DFT results

(110)-oriented copper with 1.4 × 10¹⁴ sulfur atoms/cm² added to its bare surface, recoil ejection of S from the surface, kick along the outward normal to the S atom, which has 5 S-Cu bonds to the surface and is outermost, 0.72 nm² cell at 0 K by r²SCAN molecular dynamics (remark: not checked against measurements) -> estimated asymptotic outward kinetic energy of S for an initial recoil energy of 5.627 eV 0.13 eV, estimated asymptotic outward kinetic energy of S for an initial recoil energy of 7.616 eV 2.24 eV
bare Rh(111) following nitrogen adsorption, 8.0 × 10¹⁴ cm⁻² N added, 0.75 nm² cell by RPBE//r²SCAN+rVV10 (remark: r2SCAN+rVV10 missed its lab check on level shifts; r2SCAN+rVV10's magnetism here may be an artefact) -> electron work function 5.77 eV, modification-induced work function change, ΔΦ 0.78 eV
HCl on Al/Co-terminated CoAl(110) with 7.7 preadsorbed Cl atoms/nm², 0.91 nm² cell by optB88-vdW//rev-vdW-DF2 (remark: the same calculation in rev-vdW-DF2 missed its lab check on clean surfaces) -> binding energy to the surface (negative if bound) -0.26 eV, weakening of adsorption relative to the clean surface (positive if weaker) 0.02 eV
hydroxylated bixbyite Y2O3(111) surface with a bridging OH density of 3.1 nm⁻², reaction O-Y(C5H5)2* + H2O → O-Y(C5H5)(OH)* + CpH (co-reactant's ligand exchange; following O-H* + YCp3 → O-Y(C5H5)2* + CpH; the grafted Y is bonded to one O and one OH of the surface), 1.94 nm² cell by transition-state theory on r²SCAN+rVV10 (remark: this method missed its lab check on barriers; the barrier may be largely the molecule's release from another site; the products lie above the transition state) -> log rate (base 10, s⁻¹ per free site) with the gas at 1 Torr as the initial state, at 300 °C 2.6, log rate (base 10, s⁻¹ per free site) with the gas at 1 Torr as the initial state, at 400 °C 2.6, log10 k_ads→TS (k in s⁻¹) at 100 °C -1.5, log10 k_ads→TS (k in s⁻¹) at 200 °C 1.5, log10 k_ads→TS (k in s⁻¹) at 300 °C 3.5, log10 k_ads→TS (k in s⁻¹) at 400 °C 4.9
the reaction Co(EtCp)2* + O* → Co(EtCp)* + cyclo[C(CH2CH3)(O)CHCHCHCH]* on Co(0001) by rev-vdW-DF2 (remark: this method puts whole depositions too far uphill) -> ΔE of reaction with adsorbates at infinite separation -0.27 eV
reconstructed m-HfO2(001) (initially bare) with 2.8 per nm² of O→2 F substitutions, recoil ejection of HfF from the surface, kick along the outward normal to the group HfF as a whole with ligands that it shared with its neighbours, which has 4 Hf-O, 1 Hf-F and 1 F-Hf bonds to the surface and whose Hf lies 1.21 Å below the highest atom, 1.06 nm² cell at 0 K by r²SCAN molecular dynamics (remark: not checked against measurements) -> outward translational energy of desorbed HfF2O (estimated, 21.16 eV recoil) 1.78 eV, outward translational energy of desorbed HfF2O (estimated, 22.16 eV recoil) 5.22 eV, outward translational energy of desorbed HfF2O (estimated, 28.61 eV recoil) 13.00 eV
α-cristobalite SiO2(101) surface with 4.9 F atoms per nm², C atom (in C9H17N2Zr; bonded to 3 H and N; one of 4 alike) of reacted ZrCp(NMe2)3 (split into C9H17FN2Zr (with F from the slab, with no bond to the surface) and C2H6N (on Si)), coverage 0.61 per nm² by r²SCAN on r²SCAN+rVV10 geometries (remark: other products may be lower) -> Bader effective charge of carbon in the ground state 0.47 e, q_Bader(C) with the core hole (hole charge included) -0.72 e, increase in the adsorbate's Bader electron population with the core hole (an overestimate of the charge transfer) 0.06, highest minus lowest initial-state C 1s core-level shift (CLS) among like atoms 0.35 eV
amorphous oxide of In and Ga in the atomic ratio 1:2, O atom (bonded to 1 In and 2 Ga; 1.86 Å from the defect) at an O vacancy holding two H (charge +2; as one H on metal and a hydroxyl; the missing O was bonded to 2 Ga; nearest metals Ga at 1.8 Å, Ga at 2.0 Å, Ga at 2.7 Å, In at 3.3 Å and In at 3.5 Å) by r²SCAN (remark: not checked against measurements; a learned potential made the glass; without the cell's charged background, about 0.2 eV higher per unit of positive charge; with the core hole its sign may differ) -> initial-state O 1s binding energy relative to the average for oxygen in the defect-free film 0.61 eV, initial-state chemical shift of the O 1s XPS binding energy from the same atom's defect-free value 0.60 eV
Si(110) surface with all other sites capped by H, band of the bend of SiH bonded to three Si (8 modes per cell) at the reacting site after the step BCl3(g) → BCl2* + Cl* (at two bonded surface atoms (bare Si and bare Si)), 1.3 nm² cell by PBEsol (remark: the product may have lower forms) -> intensity-weighted average harmonic wavenumber 594 cm-1
clean AlN(10-10) surface, etch step CF3I(g) → CF2 (on 1 Al) + F (on 1 Al) + I (on 1 Al), where the CF2 is held only through its F, with no bond from its C to the surface (CF3I breaking its C-I bond), 0.93 nm² cell by r²SCAN+rVV10 (remark: a far lower form of the product probably exists; charges from the smooth valence density) -> total Bader charge Q of the gas-derived atoms in the adsorbed-product structure -1.56 e
ZrHfO4 [Pc], pair made of a N-on-O substitution and an Y-on-Hf substitution, polar orthorhombic phase, Hf and Zr in alternate (001) planes, charge +2, on the O site with 2 Zr at 2.04 to 2.16 Å and 1 Hf at 2.13 Å by r²SCAN (remark: such values missed their lab check, which had only other elements) -> initial-state Zr 3d core-level shift ΔEB with respect to the perfect crystal for the atom at 2.4 Å from the defect centre -0.09 eV, initial-state Zr 3d core-level shift ΔEB with respect to the perfect crystal for the atom at 2.6 Å from the defect centre 0.23 eV, initial-state Hf 4f core-level shift ΔEB with respect to the perfect crystal for the atom at 4.7 Å from the defect centre 0.49 eV
the reaction cyclo[CCCHCHCH]* → cyclo[CCCCHCH]* + H* on Si/Ti-terminated Ti5Si3(0001) by r²SCAN+rVV10//rev-vdW-DF2 (remark: the same calculation in rev-vdW-DF2 missed its lab check; run without spin, with rev-vdW-DF2's change with spin added; the program warned about an electronic state) -> Ea from the adsorbed reactant 1.36 eV
alpha-GaN, pair made of a Zn-on-Ga substitution and interstitial Be, charge +1 by r²SCAN (remark: such values missed their lab check) -> N 1s binding-energy shift from the defect-free crystal in the initial-state approximation (average of 2 atoms 1.6 Å from the defect center) 0.70 eV, initial-state N 1s core-level shift ΔEB with respect to the perfect crystal for the atom at 2.5 Å from the defect centre 0.00 eV, initial-state N 1s core-level shift ΔEB with respect to the perfect crystal for the atom at 2.7 Å from the defect centre -0.06 eV, initial-state N 1s core-level shift ΔEB with respect to the perfect crystal for the atom at 2.8 Å from the defect centre 1.03 eV, initial-state N 1s core-level shift ΔEB with respect to the perfect crystal for the atom at 3.0 Å from the defect centre 0.41 eV
C substituting for Si at the coincidence interface of Si-terminated CoSi2(111) with N-terminated wurtzite AlN(000-1), one solute atom per 1.10 nm², matched at 9:13 surface cells, rotated by 13.9°, AlN strained by 0.7% and 0.7% by RPBE (remark: not checked against measurements; an idealized interface, with no sites tried inside the AlN; may depend strongly on the coverage) -> E_seg,min (from a substitutional site in bulk CoSi2, negative if bound) -1.00 eV
pre-reactive complex of (CH3)2NNH2 and Co(acac)2 on the gas-phase protolysis path eliminating acacH to give Co(CH3N(CH3)NH)(acac), quartet; Hacac: acetylacetone (enol), acac: acetylacetonate by ωB97X-D3(BJ) -> Co-O internuclear distance for the bond broken in going from reactants to products 2.00 Å, Co-O MBO (bond broken on reaction) 0.88, H-N internuclear distance for the bond broken in going from reactants to products 1.02 Å, H-N MBO (bond broken on reaction) 0.97, r_Co–N (bond formed during the reaction) 2.14 Å, Mayer bond order (MBO) of the Co–N bond created during the reaction 0.36
amorphous oxide of Ga and Zn in the atomic ratio 1:5, O atom (neighbours Zn at 1.93 Å (which has 4 O), Zn at 1.94 Å (4 O), Zn at 1.96 Å (4 O), Zn at 2.06 Å (5 O); 3.55 Å from the defect) at an O vacancy (charge 0; the missing O was bonded to 4 Zn; nearest metals Zn at 1.5 Å, Zn at 1.6 Å, Zn at 2.3 Å, Zn at 2.4 Å and Zn at 3.6 Å) by LAK with a full core hole on r²SCAN geometries (remark: such values missed their lab check; a learned potential made the glass) -> O K-edge XAS onset shift vs. the same atom in the defect-free structure -0.06 eV, O K-edge absorption centroid shift relative to the same atom without the defect 0.24 eV
the reaction NH3* + F* → NH2* + HF* on Ru(0001) precovered with 11.8 F per nm², 1.02 nm² cell by r²SCAN+rVV10//rev-vdW-DF2 (remark: the same calculation in rev-vdW-DF2 missed its lab check on clean surfaces' barriers; an adsorbed state may be short-lived) -> reverse reaction barrier with respect to separately adsorbed products 1.25 eV
amorphous In-Ga-Zn oxide (In:Ga:Zn = 1:1:4), O atom (bonded to 1 Ga and 3 Zn; 3.31 Å from the defect) at an O vacancy with one H 3.8 Å away (charge -1; as H on metal; the missing O was bonded to 1 In, 1 Ga and 2 Zn; the metals nearest to the vacant site are Zn at 1.6 Å, In at 1.6 Å, Zn at 2.1 Å, Zn at 2.4 Å and Ga at 2.9 Å) by HSE06 on r²SCAN geometries (remark: such values missed their lab check; a learned potential made the glass; it may ionize in a larger cell; metals trap two of the electrons, and in HSE06 such forms are almost never as stable as charge +1; the sign means little, as η is near 1) -> ¹⁷O NMR quadrupolar coupling parameter C_Q -2.31 MHz
bulk CrF3 [R-3c], etch reaction CrF3(s) + 3 HCl(g) → CrCl3(g) + 3 HF(g) by ωB97M-V//r²SCAN+rVV10 (remark: only r2SCAN+rVV10 has a lab check's verdict) -> net reaction energy per atom removed 3.47 eV
aqueous conversion of [ReO3(C3H3O4)(H2O)2] (distorted octahedral, singlet, ligand bound by 1 carboxyl O, protonated at carboxyl O) to [ReO3(C3H4O4)(OH)] (trigonal bipyramidal, singlet, ligand bound by 1 carboxyl O, protonated at carboxyl O ×2), balanced by liquid water; ligand, in any protonation state: malonate by ωB97M-V/SMD//B3LYP-D4 with no outer waters (remark: not checked against measurements) -> ΔG⦵ at 25 °C -11.5 kJ mol⁻¹
amorphous oxide of In and Zn in the atomic ratio 1:3, O atom (bonded to 1 In and 3 Zn; to 2 In and 2 Zn without the defect; 3.86 Å from the defect) at interstitial H (charge -1; as a hydroxyl; nearest metals Zn at 2.4 Å, Zn at 2.9 Å, In at 2.9 Å, Zn at 2.9 Å and In at 3.0 Å) by r²SCAN (remark: not checked against measurements; a learned potential made the glass; it may ionize in a larger cell; metals trap two of the electrons, and in HSE06 such forms are almost never as stable as charge +1; includes a lasting rearrangement of the glass; without the cell's charged background, about 0.2 eV higher per unit of positive charge; with the core hole its sign may differ) -> initial-state O 1s binding energy relative to the average for oxygen in the defect-free film -0.60 eV, initial-state chemical shift of the O 1s XPS binding energy from the same atom's defect-free value -0.77 eV
amorphous oxide of Ga and Zn in the atomic ratio 1:2, Zn atom (with a share of the trapped electrons; neighbours O at 2.00, 2.18 and 2.19 Å; nearest metal Ga at 2.52 Å; 1.5 Å from the defect) at an O vacancy (charge 0; the missing O was bonded to 2 Ga and 1 Zn; nearest metals Zn at 1.5 Å, Ga at 1.9 Å, Ga at 2.4 Å, Zn at 3.2 Å and Zn at 3.4 Å) by HSE06 on r²SCAN geometries (remark: such values missed their lab check; a learned potential made the glass) -> ⁶⁷Zn quadrupole coupling C_Q (eQV_zz/h) -29.5 MHz, electric field gradient asymmetry parameter 0.10
bare Au(100) following sulfur adsorption, 11.9 × 10¹⁴ cm⁻² S added, 1.34 nm² cell by r²SCAN+rVV10 (remark: a rebuilt layer, which a real surface needn't reach) -> broken back-bond count per simulation cell 91
interstitial boron just below the Al/Rh-terminated (110) surface of RhAl, 1.3 B atoms/nm², most stable site up to 2.15 Å deep by rev-vdW-DF2 -> B vib. freq. (fixed host, min. of 3 modes) 471 cm-1, middle of the three vibrational frequencies of B (host atoms fixed) 482 cm-1, B vibrational frequency (highest of three modes, frozen lattice) 552 cm-1
Si0.5Ge0.5(100), with OH on each dimer's Si and H on its Ge, on alternate sides of the row, band of the Mo-O stretch of O bonded to Mo and Si (mixed with the Si-O stretch of O bonded to Mo and Si; one mode per cell) at the reacting site after the step O-H* + MoO2Cl2 → O-MoO2Cl* + HCl, 1.2 nm² cell by PBEsol (remark: not checked against measurements; one random arrangement of the alloy; the product may have lower forms) -> out-of-plane IR intensity per cell 120 km/mol
Te-doped AlSb (F-43m, 6.25% of Sb sites substituted, 1.1×10²¹ cm⁻³), periodic array of neutral dopants, at the undoped r2SCAN+rVV10 lattice, no spin-orbit coupling by TASK on r²SCAN geometries (remark: the same calculation in HSE06 missed its lab check; the sampled k-points may miss some valleys) -> Fermi energy EF above the valence-band maximum (VBM) 2.345 eV, electron optical mass 0.431 mₑ, unscreened Drude plasma energy 1.85 eV
BN in the cubic F-43m structure with 1.56% of the B atoms replaced by Mg (1.3×10²¹ cm⁻³), periodic array of neutral dopants, at the undoped r2SCAN lattice, no spin-orbit coupling by r²SCAN (remark: not checked against measurements; its carriers are neither clearly free nor bound) -> supercell magnetic moment per dopant atom 0.98 μ_B, local magnetic moment of Mg 0.03 μ_B, local magnetic moment on the neighbors of Mg 0.36 μ_B
amorphous SiOCN with 11% H (modelled as Si40O40N18C10H14), reaction Si-N + CH3OH → Si-OCH3 + H-N of one molecule with one Si-N bond, at one 1.78 Å bond picked as typical, with the attacked Si bonded to 1 O, 2 N and 1 C, and the leaving N to 3 Si at angles of 109° and 126° to the bond by rev-vdW-DF2 on r²SCAN+rVV10 geometries (remark: barely checked against measurements; the glass is a bond-switching model; probably about 0.2 eV too low, to judge by coupled cluster on molecules; the attacked bond doesn't fully break; a higher saddle may lie on the way) -> energy of the activated complex relative to the free gas and the bare glass 2.25 eV, barrier to reaction from the molecule's energetically most favourable state beside the bond 2.31 eV
rutile GeO2 [P42/mnm], Zn-on-Ge substitution, charge +1, spin 3/2, about C2h symmetry, nucleus: O with 2 Ge at 1.93 to 1.95 Å and 1 Zn at 2.06 Å, with the most spin, mean of 2 alike by HSE06 -> PAW-sphere p spin population of the atom 0.669 electrons
reaction Al(N(CH3)2)3* → Al(N(CH3)2)2* + N(CH3)2* on Al/Ni-terminated NiAl(110) precovered with 1.2 iPr-dad per nm², 1.64 nm² cell, iPr-dad: 1,4-diisopropyl-1,4-diazabutadiene by RPBE//rev-vdW-DF2 (remark: any barrier to entering the layer is left out) -> transition-state energy referenced to the vapor-phase reactant 1.93 eV
WC [P-6m2], Pt_i migration by r²SCAN -> Q_Bader(Pt), lowest-energy state -0.78 e, μ(Pt) in the lowest-energy state 0 μ_B, ground-state relaxation volume 21.1 Å³, shortest Pt–C interatomic distance in the most stable configuration 1.99 Å, shortest Pt–W interatomic distance in the most stable configuration 2.37 Å
amorphous oxide of In and Zn in the atomic ratio 1:2, O atom (bonded to 3 In and 1 Zn; 3.94 Å from the defect) at an O vacancy holding one H (charge +1; as H on metal; the missing O was bonded to 4 Zn; nearest metals Zn at 1.9 Å, Zn at 1.9 Å, Zn at 2.0 Å, Zn at 2.5 Å and Zn at 3.5 Å) by HSE06 on r²SCAN geometries (remark: such values missed their lab check; a learned potential made the glass) -> ¹⁷O NMR quadrupolar coupling parameter C_Q -1.94 MHz